DFT results

[LAK on r2SCAN geometries] a-InGaZnO₄ cooled at a rate of 3 × 10¹² K/s, O atom (bonded to 1 In, 1 Ga and 1 Zn; 3.08 Å from the defect) at an O vacancy holding two H (charge 0; as two H on metals; the missing O was bonded to 2 In and 1 Zn; nearest metals In at 2.0 Å, In at 2.1 Å, Zn at 2.2 Å, Ga at 2.9 Å and Zn at 3.3 Å) (remark: such values missed their lab check; a learned potential made the glass): C_Q(¹⁷O) = -3.00 MHz